| compound | symmetry | case | functional | remark | result |
|---|---|---|---|---|---|
| Rb2NaVO4 | P21/m | - | PBE+U | - | largest spin moment on one atom 0.000 μB |
| RuCoCu4Al6 | P2/m | under 4.5 GPa pressure | GGA-PBEsol | - | lattice constant a 4.841 Å; lattice constant b 4.661 Å; lattice constant c 6.977 Å; density 6.079 g/cm³; mean distance to the nearest neighbour 2.456 Å; shortest distance from Al to its first shell of neighbours 2.345 Å |
| ScInGa2O6 | R3 | - | GGA-PBE | doubtful | hole mass (harmonic mean over directions) 1.954 m_e |
| tantalum monophosphide | P-6m2 | fixed MoP cell | AM05 | - | density of states within about 0.2 eV of the Fermi level 0.155 states/eV per atom; mean Fermi velocity 4.573 10⁵ m/s |
| TiSi2O6 | C2 | (001) plane strained biaxially by -0.75% | GGA-PBE | - | longest distance from Ti to its first shell of neighbours 1.815 Å; strain normal to the (001) plane 0.194 % |
| barium fluorogermanate | R-3m | - | TPSS | - | calculated band gap 6.15 eV |
| Nb3Mo3PtAl | R3 | -2% uniaxial strain parallel to [0001] | GGA-PBE | - | volume 16.3 Å³/atom |
| LiCr2InF8 | I422 | +1.2% biaxial strain in the (001) plane | GGA-PBE | - | lattice constant a 5.358 Å; lattice constant c 10.37 Å; density 4.215 g/cm³; mean distance to the nearest neighbour 2.038 Å; shortest distance from In to its first shell of neighbours 2.245 Å; longest distance from In to its first shell of neighbours 2.245 Å |
| ordered Ba0.5Sr0.5GaAs | Pm | - | MACE-MPA-0 (machine-learned potential) | - | formation energy -0.72 eV/atom |
| GaH2F | P4/mmm | - | PW91 | - | elastic constant C33 259.5 GPa; elastic constant C44 20.17 GPa; Poisson's ratio (Hill average) 0.242; longitudinal speed of sound in a polycrystal 6.042 km/s; transverse speed of sound in a polycrystal 3.523 km/s; elastic Debye temperature 508.1 K |
| ordered Li2Sn0.5Si0.5As2 | Amm2 | - | PBE+D3(BJ) | - | density of states within about 0.2 eV of the Fermi level 0.259 states/eV per atom |
| ordered Cd0.5Zn0.5Ga2O4 | F-43m | - | GGA-PBEsol | doubtful | hole mass (harmonic mean over directions) 1.932 m_e |
| ordered In0.4Ga0.4Al0.2As | Cm | - | r²SCAN | - | volume 24.9 Å³/atom |
| LaSc2FeO6 | R3 | - | GGA-PBE | - | volume 12.7 Å³/atom |
| Sr2HfRuO6 | P4/mmm | - | GGA-PBEsol | - | density 7.137 g/cm³; mean distance to the nearest neighbour 2.149 Å; lattice constant a 5.657 Å; lattice constant c 4.005 Å; mean distance from the Hf site to its 6 nearest neighbours 2.024 Å |
| MnCoPd3Ni3 | P-4m2 | - | SevenNet-l3i5 (machine-learned potential) | - | lowest optical phonon at the zone centre (negative if imaginary) 93.01 cm⁻¹ |